Computed values

1. bismuth tantalate (BiTaO4) (Pnna), (100) surface plane, terminated by 2 O over TaO2, from the bulk band edges: r²SCAN electron affinity (EA) 2.87 eV